Simulation summary

| Compound | Symmetry | Functional | Conduction-band density-of-states effective mass [m_0] | CB effective density of states at 300 K [cm^-3] | Energy separation to the next conduction band of the same spin [eV] | DOS effective mass m*_DOS (holes) [m_0] | 300 K effective density of valence-band states NV [cm^-3] | Valence-band separation Ev1 − Ev2 within the VBM spin channel [eV] |
|---|---|---|---|---|---|---|---|---|
| Fr2KAuF6 | Fm-3m | DFT-r2SCAN | 24 | 2.9e+21 | 0.00 | 35 | 5.2e+21 | 0.00 |